Calculated properties

Task: estimate the r²SCAN+SOC result for Au2Cu2SnSb (I4mm) (+2% biaxial strain in the (001) plane).
Answer: mean density of states in a window of roughly ±0.2 eV centred on EF 0.276 states/eV per atom

Q: What does vdW-DF2 give for Rb2AsOF5 (I4mm)?
A: The lowest ω_opt(Γ) (< 0 if imaginary) is 60.75 1/cm.

Q: What does GFN1-xTB (tight binding) give for Co3Si (P63/mmc) (+3% biaxial strain in the (10-10) plane)?
A: The energy difference ΔE with respect to the unstrained lattice is 19.09 meV atom⁻¹ and the mean in-plane stress σ∥ (positive = tensile) is 8.376 GPa.

Q: What does HSE06 give for Ge3Pb2SeTe4 (#44)?
A: The electron band mass is 0.18 m_e.

Q: What does rev-vdW-DF2 give for Ca3InN (#221)?
A: The mean density of states in a window of roughly ±0.2 eV centred on EF is 0.702 states/eV per atom.

Q: What does HSE06 give for AlB2-type ZrB2 (P6/mmm)?
A: The formation energy per atom is -1.11 eV atom⁻¹.
In the lab, it shows a formation enthalpy of -322.59 kJ/mol, or -1.1145 eV/atom (298 K).

Q: What does GW (G0W0@HSE06) give for LiNO3 (R-3c)?
A: The computed energy band gap is 7.83 eV.

Q: What does SevenNet-l3i5 (machine-learned potential) give for O8Sc4Sn (#12)?
A: The cell volume per atom is 13.2 Å^3/atom.

Q: What does r²SCANh give for Li3BrI2 (I4/mmm)?
A: The computed energy band gap is 5.65 eV.

Task: estimate the r2SCAN result for Zr2SnC MAX phase (P63/mmc).
Answer: ρ_calc 7.193 g cm⁻³, mean nearest-neighbor separation 2.511 Å, cell length a 3.378 Å, cell parameter along the c axis 14.64 Å and avg. NN distance at the Sn site (12 neighbors) 3.240 Å
Experiment gives Zr2SnC (P63/mmc) a density of 7.16 g/cm³ and a = 3.358, c = 14.57 Å (211 MAX phase).

Task: estimate the PBEsol result for BaCuGe2Sn (#107).
Answer: formation energy per atom -0.41 eV atom⁻¹

Task: estimate the r2SCAN result for aluminum nitride (shear strain of +2.25% between the [0001] and [1-100] directions).
Answer: computed energy band gap 4.91 eV
When unstrained AlN (adamantine, P63mc) is measured, the band gap is 6.2 eV (300 K).

Q: What does PET-OMAD-S+D3(BJ) (machine-learned potential) give for Li4HCl2Br (P2/m)?
A: The cell volume per atom is 15.2 Å^3/atom.

Task: estimate the optB86b-vdW result for Br6LaRbSn (#149) (under biaxial strain of -1% in the (11-20) plane).
Answer: computed energy band gap 3.07 eV

Q: What does r2SCAN give for Br4HfI2Rb2 (#12) (uniaxial [010] strain of -1.2%)?
A: The longest center-to-vertex distance in the I coordination polyhedron is 2.874 Å and the mean transverse strain ε_trans is 0.324 %.

Task: estimate the LDA result for cesium azide (#166).
Answer: computed Eg^dir 4.069 eV